Within r²SCAN, a Ga atom (bonded to 6 O; to 5 O without the defect; 3.68 Å from the defect) at an O vacancy (charge +2; the missing O was bonded to 2 Ga and 1 Zn; nearest metals Zn at 1.7 Å, Ga at 2.2 Å, Ga at 2.6 Å, Ga at 3.1 Å and Zn at 3.1 Å) in a-GaZnO (Ga:Zn = 2:1) (remark: not checked against measurements; a learned potential made the glass; includes a lasting rearrangement of the glass; without the cell's charged background, about 0.2 eV higher per unit of positive charge; with the core hole its sign may differ) is found to have an initial-state Ga 1s binding-energy shift (relative to its element's mean in the defect-free film) of -0.31 eV and an initial-state Ga 1s binding-energy shift (relative to the same atom without the defect) of -0.08 eV.